When a surface Si atom (bonded to H and 2 Si, and to N of the adsorbate; 0.1 Å above the adsorbate-free surface's top heavy atom) beside intact adsorbed NH2 on H-covered Si(100)-p(2×1) with all dimers doubly occupied (one H per dimer Si) (coverage 0.85 × 10¹⁴ cm⁻²) is calculated with r2SCAN+rVV10 (remark: at best metastable, as a reacted form is lower; a bond of the surface opens), the bond distance R(Si–H) is 1.51 Å, the interatomic distance between bonded Si atoms is 2.35 Å and the Si–N bond length to the adsorbate is 1.73 Å.